DFT results

LuAlO3 (space group R-3) (on the lattice of ScAlO3) was studied in HSE03, where its calculated electronic band gap equals 6.49 eV.

Within LAK, CdSiNSb (space group P3m1) (at 1.5 GPa) (remark: doubtful: so small a gap may close between the k-points) is found to have a calculated electronic band gap of 0.02 eV.